Simulation summary

r2SCAN+U predicts that Li3FeO4 [P2/c] has an average volume per atom of 8.2 Å³/atom.
r2SCAN gives Sc2Hf2Rh3 [R-3m] an average volume per atom of 18.9 Å³/atom.
r2SCAN predicts that ScIr2Sn2 [Pmmn] has a C_abs/V of a small sphere in water (400–700 nm) of 13 μm²/μm³ and a C_abs/V of a small sphere in water (700–1350 nm) of 5.7 μm²/μm³.
r2SCAN predicts that tetragonal Au2NiSn2 [I41/amd] has a density of states at the Fermi energy of 0.42 per eV per atom.